DFT results

At the HSE06 on r²SCAN geometries level, an O atom (bonded to 1 In and 2 Ga; 3.23 Å from the defect) at an O vacancy holding one H (charge +1; as H on metal; the missing O was bonded to 2 In and 1 Zn; nearest metals Zn at 1.8 Å, In at 2.1 Å, In at 2.1 Å, Ga at 3.3 Å and Zn at 3.5 Å) in a-InGaZnO₄ cooled at a rate of 3 × 10¹² K/s (remark: such values missed their lab check; a learned potential made the glass) shows a ¹⁷O quadrupolar coupling constant C_Q of 5.18 MHz.